| Formula | Space group | System | Functional | Remark | Result |
|---|---|---|---|---|---|
| Mo3Si | Pm-3n | dissolved Rh, rich limits set by the pure elements or spontaneous vacancies, ignoring other compounds | optB86b-vdW on r2SCAN geometries | the same calculation in r2SCAN missed its lab check; this route is in doubt | Mo-rich equilibrium activation enthalpy of diffusion via V_Mo, with its most stable site as the zero of energy 4.91 eV; equilibrium activation energy Q for diffusion via Mo vacancies in the Si-rich limit, measured from its lowest-energy site 3.79 eV |
| Mo2C (dimolybdenum carbide) | Pbcn | Fe in solid solution, rich limits set by the pure elements or spontaneous vacancies, ignoring other compounds | PBEsol on r2SCAN geometries | the same calculation in r2SCAN missed its lab check | Mo-rich equilibrium activation enthalpy of diffusion via V_Mo, with its most stable site as the zero of energy 5.26 eV; equilibrium activation energy Q for diffusion via Mo vacancies in the C-rich limit, measured from its lowest-energy site 4.95 eV |